Crystal; Symmetry; Method; Shear modulus G [GPa]; Modulus of elasticity [GPa]
half-Heusler BiNiSc; -; r²SCAN; 61; 152
Al4Co5Tc; P4/mmm; r²SCAN; 111; 275